Simulation summary

H2O + Si(OH)(OSiH3)3 → SiH3(OH) + Si(OH)2(OSiH3)2 (in water), 1 M undissociated species in pure water, implicit solvent only | PBE0-D3(BJ)/SMD//B3LYP-D4 (remark: checked against only a few measurements) | ΔG of reaction (25 °C): 5.3 kJ mol⁻¹
Pd adatom on freestanding pristine 1H-MoS2 monolayer, biaxially stretched by 4%, relaxed adsorption geometry | r²SCAN+rVV10 (remark: this method missed its lab check) | distance of the atom from the monolayer mid-plane: 2.72 Å